First-principles data

In$_2$GaS$_4$ in #156 | vdW-DF-C09 | theoretical band gap: 0.00 eV